Simulation summary

PBEsol on HSE06 geometries gives sulfur substituting for silicon in zincblende Si0.5Ge0.5 (an ordered alloy, charge +1, spin 1/2, about Td symmetry, nucleus: S with 4 Ge at 2.51 Å, part of the defect, 2.51 Å from the atom with the most spin) a quadrupole coupling eQVzz/h of ³³S of 0.00 MHz and a net spin on the atom (in its Voronoi cell) of 0.063 electrons.

DD-PBE0 on HSE06 geometries predicts that S on O's site next to Y on Hf's site in monoclinic HfO2 (P21/c) (charge 0, spin 1/2, on the O site with 3 Hf at a mean 2.08 Å, about C1 symmetry, nucleus: S with 2 O at 2.35 to 2.56 Å, 3 Hf at 2.44 to 2.76 Å and 1 Y at 2.90 Å, part of the defect and with the most spin) (remark: this charge is never the stable one) has a quadrupole coupling eQVzz/h of ³³S of -31.2 MHz and a net spin on the atom (in its Voronoi cell) of 0.556 electrons.

DD-PBE0 on HSE06 geometries predicts that a nitrogen interstitial defect adjacent to sulfur substituting for carbon in 4H-silicon carbide (P63mc) (4H polytype, charge 0, spin 1/2, on the hexagonal site of C, about C1 symmetry, nucleus: S with 1 N at 1.59 Å and 3 Si at 2.07 to 2.37 Å, part of the defect, 2.14 Å from the atom with the most spin) (remark: this charge is never the stable one) has a quadrupole coupling eQVzz/h of ³³S of -32.3 MHz and a net spin on the atom (in its Voronoi cell) of 0.022 electrons.

PBEsol on HSE06 geometries predicts that zinc substituting for gallium adjacent to sulfur substituting for oxygen in beta-gallium oxide (charge 0, spin 1/2, on the Ga site with 4 O at a mean 1.84 Å and the O site with 3 Ga at a mean 1.91 Å, about Cs symmetry, nucleus: S with 1 Zn at 2.31 Å and 2 Ga at 2.31 to 2.32 Å, part of the defect and with the most spin) (remark: this charge is never the stable one) has a quadrupole coupling eQVzz/h of ³³S of -28.8 MHz and a net spin on the atom (in its Voronoi cell) of 0.590 electrons.